DFT results

Task: estimate the DFT-HSE06 result for the complex formed by a titanium dopant on a hafnium site and a fluorine dopant on an oxygen site in hafnium zirconate (HfZrO₄) (Pc) (polar orthorhombic phase, Hf and Zr in alternate (001) planes, charge 0, spin 1/2, on the O site with 2 Hf and 1 Zr at a mean 2.11 Å, about C1 symmetry, nucleus: Zr with 7 O at 2.04 to 2.25 Å, 3.35 Å from the atom with the most spin) (remark: not checked against measurements).
Answer: ⁹¹Zr quadrupole coupling constant CQ 16.1 MHz and asymmetry parameter η 0.79

Q: What does r²SCAN on HSE06 geometries give for Nb on Zr's site next to interstitial F in monoclinic ZrO2 (P21/c) (charge +1, spin 1/2, about C1 symmetry, nucleus: Zr with 7 O at 2.07 to 2.29 Å and 1 F at 2.25 Å, 2.22 Å from the atom with the most spin) (remark: a lower, rearranged state exists)?
A: The ⁹¹Zr quadrupole coupling constant CQ is 24.3 MHz and the N↑ − N↓ in the atom's Voronoi cell is -0.003 electrons.